Q: What does DFT (r2SCAN) give for ZrC (space group #225) (in shear on (111) along [11-2], other stresses relaxed)?
A: The Cauchy shear stress at 1.4% shear strain is 2.47 GPa, the Cauchy shear stress at 3.5% shear strain is 6.25 GPa, the Cauchy shear stress at 7% shear strain is 12.6 GPa, the Cauchy shear stress at 10.5% shear strain is 18.8 GPa and the Cauchy shear stress at 14% shear strain is 24.7 GPa.